| crystal | symmetry | system | functional | remark | result |
|---|---|---|---|---|---|
| gaseous GeMe2Cl2 | - | name: dichlorodimethylgermane | ωB97M-V//ωB97X-D3(BJ) | - | ΔE_relax (cation, neutral geometry → cation geometry) -0.53 eV |
| α-cristobalite SiO2(101) with 4.9 Si-CH3 per nm² | - | etch step (*O)3Si(CH3) + H2O(g) → (*O)2Si(CH3)(OH) + *OH (H2O breaking the Si-O back bond), 1.63 nm² surface cell | HSE06-D3(BJ)//r²SCAN+rVV10 | r2SCAN+rVV10 missed its lab check on barriers; a lower path may exist | E_a (from the adsorbed state) 1.85 eV; transition-state energy relative to the separated reactants 1.52 eV; backward barrier 0.44 eV; overall E_a (max. rise from any state to a later state) 1.85 eV |
| complexation equilibrium [PtCl2(OH)2(H2O)2] + H⁺ + Cl⁻ ⇌ [PtCl3(OH)(H2O)2] + H2O in aqueous medium | - | - | DLPNO-CCSD(T)/CBS//B3LYP-D4 plus ωB97M-V/SMD solvation with no outer waters and a literature proton hydration energy | not checked against measurements, and ωB97M-V/SMD's mean absolute error on binding constants is 8.1 log units | log K_eq at 25 °C 13.2 |
| reaction MoCl5(g) + 13/4 SiH2I2(g) → MoSi2(s) + 5/4 SiCl4(g) + 13/2 HI(g) | - | - | ωB97M-V with measured sublimation enthalpies and rev-vdW-DF2's formation energy of the solid | this method missed its lab check | reaction enthalpy at 298 K -2.73 eV |
| gaseous GaHF⁻ | - | anion of: fluorohydridogallium | ωB97M-V//ωB97X-D3(BJ) | - | spin multiplicity of the ground state 1 |
| bare Mo(110) | - | reaction C5H5* + H* → CpH (ligand's removal by adsorbed hydrogen; following CpH → C5H5* + H*), 1.12 nm² cell | r²SCAN+rVV10 | - | d(H–C) at the TS (bond formed) 1.49 Å; length of the shortest of 3 scissile H–Mo bonds in the TS geometry 3.01 Å; length of the longest of 3 scissile H–Mo bonds in the TS geometry 5.71 Å; length of the shortest of 9 scissile C–Mo bonds in the TS geometry 2.15 Å; length of the longest of 9 scissile C–Mo bonds in the TS geometry 4.68 Å; lower bound on the imaginary frequency of the transition state 952 cm^-1 |
| the gas-phase reaction Zn(NEtMe)2 + H2O → Zn(NEtMe)(OH) + HNEtMe | - | - | PBE0-D3(BJ) | not checked against measurements | ΔH_298K for the reaction -19.8 kJ mol⁻¹; entropy of reaction at 298 K and 1 bar 39 J/(mol K) |
| CH2C* → CH2* + C* on Si-terminated Mo5Si3(110) | - | - | harmonic transition-state theory on optB88-vdW//rev-vdW-DF2 | the same calculation in rev-vdW-DF2 missed its lab check on barriers; the barrier may be too low, as DFT didn't follow the whole path | log10 of the forward rate constant in s⁻¹ at 200 °C -4.4; log10 of the forward rate constant in s⁻¹ at 300 °C -1.3; log10 of the forward rate constant in s⁻¹ at 400 °C 0.8; log10(k_rev/s⁻¹) at 300 °C, per site at unit coverages 5.1 |
| hexagonal La2O3 | P-3m1, No. 164 | substitutional zinc on the lanthanum site, total magnetization (μB): 0 for q = -1, 1 for q = -2 | HISS | one charge is never the lowest (negative U); the host also self-traps holes; such values missed their lab check | classical (Franck-Condon) emission energy for radiative hole capture at charge -2 3.90 eV |
| hafnon (HfSiO4) | - | oxygen vacancy, charge -1, spin 1/2, about Cs symmetry, nucleus: Hf with 7 O at 2.11 to 2.26 Å, 3.36 Å from the atom with the most spin | HSE06 hybrid DFT | hardly checked against measurements for such a metal; this charge is never the stable one; the orbital term is left out, and may be large; the isotropic part lacks core polarization | ¹⁷⁷Hf principal hyperfine coupling constant (smallest in magnitude) 57.0 MHz; ¹⁷⁷Hf HFC principal value A_ii (second largest in magnitude) 65.8 MHz; ¹⁷⁷Hf A-tensor eigenvalue of largest magnitude 87.1 MHz |
| Nb2O5 in non-crystalline form | - | one He atom | PBE0-D3(BJ) on r²SCAN+rVV10 geometries | not checked against measurements; a learned potential made the glass | dissolution energy at the most favourable site (referenced to the free gas, negative for binding, 5-cell median) -0.04 eV |
| cubic RhAl | Pm-3m, No. 221 | oxygen in an interstitial position, p(O2) = 1 bar, compound formation neglected | PBEsol on rescaled r²SCAN geometries | not checked against measurements | log₁₀ c_eq (dissolved O atoms per host atom, T = 100 °C) -9.2; log₁₀ c_eq (dissolved O atoms per host atom, T = 400 °C) -7.0; log₁₀ c_eq (dissolved O atoms per host atom, T = 800 °C) -5.9 |